SiCl<sub>4</sub> on amorphous SiO<sub>2</sub> with 4.1 OH/nm², molecular adsorption, coverage 0.69 nm⁻² by rev-vdW-DF2//r2SCAN+rVV10 (remark: the same calculation in r2SCAN+rVV10 missed its lab check; one small patch, and a learned potential made the glass; the surface is metastable, as it has a lower form) → adsorption energy (negative if bound) -0.56 eV
HfSiO4 in I41/amd, Sb on Hf's site, in its lowest form at each charge by HSE06 hybrid DFT (remark: not checked against measurements) → defect level E(+1/-1) − E<sub>v</sub>, hydrostatic strain with ΔV/V₀ = -1.5% 3.378 eV, defect level E(+1/-1) − E<sub>v</sub>, hydrostatic strain with ΔV/V₀ = +1.5% 3.031 eV, thermodynamic transition level ε(+1/-1) relative to the valence band maximum under -2% biaxial strain in the (001) plane 3.562 eV, thermodynamic transition level ε(+1/-1) relative to the valence band maximum under +2% biaxial strain in the (001) plane 2.878 eV, defect level E(+1/-1) − E<sub>v</sub>, uniaxially stressed along [100] to -1% strain 3.285 eV, defect level E(+1/-1) − E<sub>v</sub>, uniaxially stressed along [100] to +1% strain 3.123 eV
a-InGaZnO<sub>4</sub> obtained at a quenching rate of 3 K ps⁻¹, In atom (bonded to 5 O; to 6 O without the defect; 2.42 Å from the defect) at an O vacancy (charge 0; the missing O was bonded to 2 In and 1 Ga; nearest metals Ga at 1.5 Å, In at 1.8 Å, In at 2.4 Å, Zn at 3.2 Å and Zn at 3.2 Å) by LAK on r2SCAN geometries (remark: such values missed their lab check, which had only other elements; a learned potential made the glass) → ¹¹⁵In C_Q 358 MHz
acac* + CH<sub>3</sub>OH* → Hacac* + CH<sub>3</sub>O* on Ru(10-11), Hacac: acetylacetone (enol), acac: acetylacetonate by harmonic transition-state theory on optB88-vdW//rev-vdW-DF2 (remark: the same calculation in rev-vdW-DF2 missed its lab check on barriers) → lg(k<sub>f</sub>/s⁻¹) at 200 °C, site-normalised, unit coverages 8.8, lg(k<sub>f</sub>/s⁻¹) at 300 °C, site-normalised, unit coverages 9.4, lg(k<sub>f</sub>/s⁻¹) at 400 °C, site-normalised, unit coverages 9.8, common logarithm of the rate constant of the back reaction in s⁻¹ per site, at 300 °C and unit coverages 9.1
2H-MoSe<sub>2</sub>:P (P63/mmc, [P] = 6.7×10²⁰ cm⁻³, 2.08% of Se sites), bulk layered structure, periodically repeated neutral impurities, r2SCAN+rVV10 lattice of the pure host, spin-orbit coupling not included by TASK on r2SCAN+rVV10 geometries (remark: the same calculation in HSE06 missed its lab check) → calculated shift in bandgap energy from the undoped to the doped crystal (host-like band edges) -0.104 eV
Al<sub>7</sub>ScN<sub>8</sub> in Cm, #8, Ru<sub>i</sub> center, alloy with ordered site occupancies, growth conditions best suited to forming the defect, μ_Ru − μ_Ru(elemental) = 0 eV by r2SCAN with HSE06 band edges (remark: a lower state may be missing; not checked against measurements) → formation energy at the VBM for charge state +1 4.01 eV, formation energy at the VBM for charge state 0 7.58 eV
wolfram, Sn<sub>W</sub>-V<sub>W</sub> pair, minimum-energy geometry along the jump path by RPBE (remark: the same calculation in PBEsol missed its lab check) → Ω<sub>rel</sub> -1.8 Å^3
non-crystalline Al<sub>2</sub>O<sub>3</sub> with 7.2 surface OH groups per square nanometer, reaction O-H* + Hf(NEtMe)4 → O-Hf(NEtMe)3* + HNEtMe (Hf(NEtMe)4 = tetrakis(ethylmethylamido)hafnium), 2.22 nm² supercell, gas pressure 10 Pa by transition-state theory on ωB97M-V//r2SCAN+rVV10 (remark: r2SCAN+rVV10 missed its lab check on sticking probabilities; an upper limit; no saddle was found; one patch of a glass that a learned potential made; the slab has a lower form; with estimated vibrations) → log10 γ (γ = reaction probability per collision) at 250 °C 0.0